First-principles data

MgV2Br6 [C2/m], on the lattice of MgV2Cl6 by HSE06+D3(BJ) => maximum atom-resolved spin moment 2.651 Bohr magnetons